DFT results

[PBE] WReCo2P2 (Pmn21): average DOS within approximately ±0.4 eV of the Fermi level = 0.701 states/eV per atom